DFT results

Calculations on triclinic Ag4Pb2S2Te3Se [P1, triclinic] (at the lattice parameters of Ag4Sn2S2Te3Se) with LDA yield a density of states within about 0.4 eV of the Fermi level of 0.572 states/eV per atom.

Calculations on orthorhombic SrMn2P2 [Fmmm, orthorhombic] with r2SCAN yield a density of states within about 0.4 eV of the Fermi level of 0.534 states/eV per atom, a spin polarisation near the Fermi level of -21.41 % and a largest spin moment on one atom of 2.176 μB.